Q: What does HISS give for an In DB (neighbors: 2 As, 1 O) near the Al2O3/InAs(001) interface (In-terminated InAs) (0.7 Å into the InAs from interface 2, the lower cation-terminated (001) face of InAs against Al2O3, total charge 0, reaction: In• + H2O → In-OH + H) (remark: one path at one site in one model; the released atom ends up bonded, not free; an end point may not be fully relaxed; the products have a lower arrangement; not checked against measurements)?
A: The energy of the reaction-path end point relative to the neutral dangling bond and H2O at infinite separation is 1.83 eV.

Task: estimate the LC-ωPBE result for a Si dangling bond (backed by two C and one N) near the interface of nitrided SiO2 on 4H-SiC(11-20) (0.6 Å into the 4H-SiC from interface 1, total charge 0, reaction: Si• + H2O → Si-OH + H) (remark: one path at one site in one model; the bonds that change differ from those named; not checked against measurements).
Answer: energy of the reaction-path end point relative to the neutral dangling bond and H2O at infinite separation -0.12 eV